DFT results

Crystal	Symmetry	Method	Average volume per atom [A^3/atom]
In4SeS3	P-3m1	PET-OMAD-S+D3(BJ) (machine-learned potential)	25.4